When Ga4Al4As6BiSb (No. 6) is calculated with GFN1-xTB (tight binding), the max. Γ phonon freq. (computed cell) is 378.9 1/cm and the formation energy referenced to the R3m phases of Ga2Al2As3Sb and Ga2Al2As3Bi is -2.116 meV atom⁻¹.

We ran MACE-MPA-0 (machine-learned potential) on La3O8 (No. 162) and found that its max. Γ phonon freq. (computed cell) is 379.4 1/cm.